{"formula": "MgBa2O3", "sg": "#71", "xc": "SevenNet-0 (machine-learned potential)", "formation energy [eV per atom]": -2.3}
{"formula": "BaZrO3", "sg": "R-3", "experiment": "BaZrO3 (Pm-3m): formation enthalpy -1779.5 kJ/mol (298 K)", "xc": "r2SCAN", "formation energy [eV per atom]": -3.5}
{"formula": "SrCP2", "sg": "#166", "xc": "LDA", "formation energy [eV per atom]": 0.0}
{"formula": "Al2GaInSb4", "sg": "#12", "xc": "PBEsol", "formation energy [eV per atom]": 0.0}
{"formula": "LaAgOS", "sg": "P4/nmm", "xc": "PBEsol", "formation energy [eV per atom]": -2.1}
{"formula": "Cd4SSeTe2", "sg": "#160", "xc": "HSE06", "formation energy [eV per atom]": -0.7}
{"formula": "Sc4OSe3", "sg": "Cmmm", "xc": "PBEsol", "formation energy [eV per atom]": -1.9}
{"formula": "In3Al3P5Bi", "sg": "#8", "xc": "PBEsol", "formation energy [eV per atom]": -0.2}
{"formula": "TaZrC2", "sg": "P-6", "xc": "PET-MAD-S 1.6 (machine-learned potential)", "formation energy [eV per atom]": -0.3}
{"formula": "GaAg2YSi", "sg": "#63", "xc": "BEEF-vdW", "formation energy [eV per atom]": -0.3}
{"formula": "TiW4Ta3", "sg": "#25", "xc": "HSE06", "remark": "doubtful: it includes the strain energy of another functional's geometry", "formation energy [eV per atom]": 0.1}
{"formula": "Sc3Sb2", "sg": "R-3m", "xc": "PET-OMAD-S (machine-learned potential)", "formation energy [eV per atom]": -0.7}
{"formula": "In4Ag2Y", "sg": "#123", "xc": "PBEsol", "formation energy [eV per atom]": -0.3}
{"formula": "Zn2CdMg2Se5", "sg": "#160", "xc": "r2SCAN", "formation energy [eV per atom]": -1.1}
{"formula": "Rb2K2CsF5", "sg": "#12", "xc": "rMS-RPBEl", "remark": "doubtful: it includes the strain energy of another functional's geometry", "formation energy [eV per atom]": -2.5}
{"formula": "Ga2V3TaC2", "sg": "#156", "xc": "HSE06", "formation energy [eV per atom]": -0.6}
{"formula": "NiCoLa2Se6", "sg": "#148", "xc": "AM05", "formation energy [eV per atom]": -1.0}
{"formula": "Li5YF8", "sg": "#119", "xc": "r2SCAN", "formation energy [eV per atom]": -3.5}
{"formula": "AgBa2P", "sg": "#166", "xc": "LDA", "formation energy [eV per atom]": -0.6}
{"formula": "Mo2TiReTe8", "sg": "#25", "xc": "r²SCAN+rVV10", "formation energy [eV per atom]": -0.3}
{"formula": "Pt3SSe5", "sg": "#156", "xc": "rev-vdW-DF2", "formation energy [eV per atom]": -0.4}
{"formula": "HgCu3Ti4", "sg": "#139", "xc": "PBEsol", "formation energy [eV per atom]": 0.0}
{"formula": "TaAgSe3", "sg": "#63", "xc": "HSE06", "remark": "doubtful: it includes the strain energy of another functional's geometry", "formation energy [eV per atom]": -0.6}
{"formula": "Zn6Ag2B", "sg": "Fm-3m", "xc": "PET-MAD-S 1.6 (machine-learned potential)", "formation energy [eV per atom]": 0.2}
{"formula": "AlGaP2", "sg": "#122", "xc": "AM05", "formation energy [eV per atom]": -0.5}
{"formula": "MoNbSi4C6", "sg": "#156", "xc": "BLYP", "remark": "doubtful: it includes the strain energy of another functional's geometry", "formation energy [eV per atom]": 0.0}
{"formula": "ReTa4", "sg": "#166", "xc": "MACE-MPA-0 (machine-learned potential)", "formation energy [eV per atom]": -0.2}
{"formula": "D019 Mg3Y", "xc": "PET-OMAD-S (machine-learned potential)", "formation energy [eV per atom]": -0.1}
{"formula": "RhZnTlI6", "sg": "#149", "xc": "HSE06", "formation energy [eV per atom]": -0.6}
{"formula": "Mg7HgO8", "sg": "Cmmm", "xc": "r²SCAN+D3(BJ)", "remark": "doubtful: it includes the strain energy of another functional's geometry", "formation energy [eV per atom]": -2.7}
{"formula": "LuAu2In2", "sg": "I4/mmm", "xc": "PET-OMat-S (machine-learned potential)", "formation energy [eV per atom]": -0.4}
{"formula": "Ti4SiC2As", "sg": "#187", "xc": "r2SCAN", "formation energy [eV per atom]": -1.0}